First-principles data

Crystal  Space group  Case  Method  Result
RuNi6Cu  P4/mmm  -  GGA-PBEsol  length of lattice vector a 3.526 Å; unit-cell parameter c 6.978 Å
Cs2CaI4 (100)  I4/mmm  15.1 Å film  r²SCAN  electron affinity 1.50 eV